First-principles data

rhombohedral TbNaSeS (space group R3m, rhombohedral) by r2SCAN shifted to the HSE06 gap (remark: 4f levels left out) -> onset of direct absorption at 1 per μm 3.69 eV, theoretical onset above band gap 0.90 eV, onset of direct absorption at 10 per μm 3.79 eV, direct absorption at 589 nm 0.00 per μm, efficiency of an ideal solar cell 0.5 μm thick by direct absorption 0.4 %
orthorhombic Ag2BaSiTe2Se2 (space group Fmm2, orthorhombic) by r2SCAN+rVV10 -> distance to the next valence band 1.15 eV
LaMgRhIn3 (space group Pmma) by r2SCAN meta-GGA -> width of hyperbolic range 0.00 eV, mean interband ε2 from 800 to 2500 nm 25
triclinic Ba2Te2S5 (space group P-1, triclinic) by r2SCAN+rVV10 -> volume 30 Å³/atom